DFT results

Within DFT (PBEsol), a (100)-oriented surface of MnCr2TeO8 (Cmmm) (t_film = 9.5 Å) (remark: not the ground state) is found to have a magnetization M of 0.61 μB/atom.
Within PBEsol+DMFT, CrAu6In (P4/mmm) (remark: not the ground state) is found to have a largest paramagnetic-state d-shell local moment at long times of 4.509 μB and a maximum equal-time d-shell moment of 4.567 μB.
The point defect Mn_Si (site 4 of 5) in Sn7Si5 (Pm) (site fraction 1/10) was studied in DFT (PBEsol) (remark: doubtful: the moment doesn't fit the electron count, so bands are partly filled on this k-mesh), where its total spin moment m_s of the cell equals 3.594 μB and its max. atomic spin moment m_s equals 3.438 μB.
Within r2SCAN meta-GGA, a neutral Sn interstitial in Zr5AlSn3 (P63/mcm) (36-atom cell, from the pure elements) is found to have a defect formation enthalpy ΔH_f of 3.80 eV.
Within HSE06 hybrid DFT, the (11-20) surface of SrAuAs (P63/mmc) (6.7 Å film) is found to have an EA of 3.88 eV.
Within HISS, the point defect Cl_O (site 2 of 3) in La2WO6 (P21/c) (4.17% Cl substitution) is found to have a calculated max. energy gap near E_F of 3.334 eV, a calculated energy gap between occupied and unoccupied states of 2.218 eV and a total spin moment m_s of the cell of 1 μB.
Within HSE06 hybrid DFT, the point defect O_B in FeNiB (Pnma) (site fraction 1/8) is found to have a mean density of states in a window of roughly ±0.4 eV centred on E_F of 0.200 states/eV per atom, a degree of spin polarisation around E_F of -15.35 %, a total spin moment m_s of the cell of 26.26 μB and a max. atomic spin moment m_s of 3.257 μB.
Within DFT (PBEsol), the point defect v_Li[0] (site 2 of 3) in Li3VOF5 (P1) (cell size N_atoms = 30) is found to have a calculated max. energy gap near E_F of 3.026 eV and a calculated energy gap between occupied and unoccupied states of 0.000 eV.